When NiGaO3 [P63/mmc] (ε_biax = +1% in the (11-20) plane, all other strains zero) is calculated with DFT-r2SCAN, the frequency of the lowest Γ-point optical mode (negative values denote imaginary frequencies) is 65.99 1/cm. When InGa2Al2P5 [I-4m2] is calculated with PET-MAD-S 1.6 (machine-learned potential), the frequency of the lowest Γ-point optical mode (negative values denote imaginary frequencies) is 67.25 1/cm. When YScO2 [R-3m] (at 12 GPa) is calculated with DFT-PBEsol, the frequency of the lowest Γ-point optical mode (negative values denote imaginary frequencies) is 134.2 1/cm. We ran DFT-PBEsol on Sr2Zn3Al5 [P-4m2] and found that its frequency of the lowest Γ-point optical mode (negative values denote imaginary frequencies) is 70.76 1/cm, its ρab (phonon-limited, 300 K) is 14.96 μΩ cm, its phonon contribution to the c-axis resistivity at 300 K is 26.51 μΩ cm, its λe-ph is 0.387 and its mean free path of electrons at 300 K is 9.112 nm. We ran DFT-PBEsol on Ti3Ag [Pm-3n] and found that its frequency of the lowest Γ-point optical mode (negative values denote imaginary frequencies) is 125.0 1/cm. We ran PET-OMAD-S (machine-learned potential) on MgCuZnCdSe4 [I-4] and found that its frequency of the lowest Γ-point optical mode (negative values denote imaginary frequencies) is 62.04 1/cm. We ran GFN1-xTB (tight binding) on In4P3Sb [I-42m] and found that its frequency of the lowest Γ-point optical mode (negative values denote imaginary frequencies) is 26.33 1/cm. We ran r²SCAN+D3(BJ) on CuC4N2H4Cl2 [C2/m] (external pressure of 6 GPa) (remark: doubtful) and found that its frequency of the lowest Γ-point optical mode (negative values denote imaginary frequencies) is 119.2 1/cm. We ran PET-OMat-S (machine-learned potential) on K2VI3F [Immm] and found that its frequency of the lowest Γ-point optical mode (negative values denote imaginary frequencies) is 31.41 1/cm. We ran DFT-PBEsol on MgCu2Zn [P4/mmm] and found that its frequency of the lowest Γ-point optical mode (negative values denote imaginary frequencies) is 102.0 1/cm. We ran DFT-HSE06 on YScGa2N4 [P4mm] (using the YScIn2N4 cell parameters) and found that its frequency of the lowest Γ-point optical mode (negative values denote imaginary frequencies) is -275.3 1/cm. When Ba3Ag2Cd2As4 [P-3m1] (using the Ba3Au2Cd2As4 cell parameters) is calculated with MACE-MPA-0 (machine-learned potential), the frequency of the lowest Γ-point optical mode (negative values denote imaginary frequencies) is 34.23 1/cm.